Simulation summary

Compound & Space group & System & Theory & Result \\
\hline
ordered Mg$_{1.5}$Zn$_{7.5}$GeF$_{20}$ & P1 & - & HSE & volume 12.0 Å³/atom \\
LaTc$_4$Ge$_2$ & Cmmm & - & r²SCAN & computed band gap 0.00 eV \\
Pr$_3$Cu$_3$Sb$_4$ (110) & I-43d & - & r²SCAN & adsorption energy of whole CH4 in r2SCAN -0.28 eV \\
Zn$_3$Se$_2$S & Imm2 & - & r²SCAN+rVV10 & shear modulus 32 GPa; Young's modulus 83 GPa \\
Zn(SH)$_2$ & Fdd2 & - & r²SCAN & magnetic moment 0.00 μB/atom \\
spinel MgGa$_2$O$_4$ (110) & Fd-3m & - & r²SCAN & surface energy 1.67 J/m2 \\
Cs$_2$Li$_2$CuGaSe$_4$ & C222 & - & r²SCAN & shear modulus 16 GPa; Young's modulus 40 GPa \\
Cs$_2$Zr$_3$Nb$_6$Sn$_4$C$_6$ & R-3 & - & r²SCAN & density 6.20 g/cm³; energy above competing phases 113 meV/atom; cohesive energy 6.07 eV/atom; states at Fermi level 0.53 per eV per atom \\
KScGeO$_4$ & Pnma & spin-unpolarized & r²SCAN+rVV10 & formation energy -2.61 eV/atom \\
Ca$_{15}$OsO$_{16}$ & Im-3m & - & r²SCAN & volume 13.4 Å³/atom \\
CuAl3P2Se2 & Pmc21 & - & HSE & volume 21.2 Å³/atom \\
MgZnSnIrSbO$_8$ & P2 & - & HSE & formation energy -1.55 eV/atom \\